Calculated properties

Q: What does DFT (PBEsol) give for γ′-NbCo3(111) (film 10.3 angstroms in thickness)?
A: The WF is 4.98 eV.

Q: What does BLYP give for matlockite-type LaOCl(100) (film 12.4 angstroms in thickness)?
A: The EA is 1.21 eV.